{"formula": "lanthanum yttrium oxide", "sg": "P-3m1", "case": "under uniaxial strain of +2% in the [0001] direction", "xc": "r²SCAN", "lattice constant a [Å]": 3.780, "lattice constant c [Å]": 12.22, "density [g/cm³]": 6.057, "mean distance to the nearest neighbour [Å]": 2.347, "shortest distance from La to its first shell of neighbours [Å]": 2.303, "longest distance from La to its first shell of neighbours [Å]": 2.697}